Formula  Space group  System  Method  Result
Sb2Se2Te  R-3m  +2% biaxial strain in the (0001) plane, other dimensions held  PBE+D2  theoretical band gap 0.2 eV
ordered CdS0.6Se0.4  R3m, #160  at a pressure of 4 GPa  PET-OMat-S (machine-learned potential)  volume 26 Å³/atom